Simulation summary

With r2SCAN-L, we obtain for CMgTi2 in R3m, rhombohedral (remark: doubtful: it includes the strain energy of another functional's geometry) an E_f of -0.54 eV atom⁻¹. With PET-OMat-S (machine-learned potential), we obtain for CuGa3As2Te2 in P-4m2 an E_f of -0.30 eV atom⁻¹. Calculations on AsGa4P2Sb in P3m1, trigonal with MACE-MPA-0 (machine-learned potential) yield an E_f of -0.29 eV atom⁻¹. Calculations on Al2AsIn3Sb4 in R3m, rhombohedral with MS0 (remark: doubtful: it includes the strain energy of another functional's geometry) yield an E_f of -0.21 eV atom⁻¹. With r2SCAN meta-GGA, we obtain for InAl4P5 in I-4 an E_f of -0.67 eV atom⁻¹. Calculations on In3PTe4Zn in P1, triclinic with r2SCAN meta-GGA yield an E_f of -0.47 eV atom⁻¹. With r2SCAN-L, we obtain for Cl2F4PtRb2 in I4/mmm, tetragonal an E_f of -1.98 eV atom⁻¹. Calculations on CHf3Mg in Pm-3m, cubic with DFT (PBEsol) yield an E_f of -0.34 eV atom⁻¹. Calculations on Pb3Se2SnTe2 in R3m, rhombohedral with N12 (remark: doubtful: it includes the strain energy of another functional's geometry) yield an E_f of -0.37 eV atom⁻¹. With optB86b-vdW, we obtain for As2B5P3 in R3m, rhombohedral (remark: doubtful: it includes the strain energy of another functional's geometry) an E_f of -0.25 eV atom⁻¹. With DFT (PBEsol), we obtain for LiLuS2 in I4_1/amd, tetragonal an E_f of -1.86 eV atom⁻¹. Calculations on Pb3Se4 in Pbam with DFT (PBEsol) (remark: doubtful: it relaxed to a cell whose proportions differ from the given one's by over 8%) yield an E_f of -0.32 eV atom⁻¹.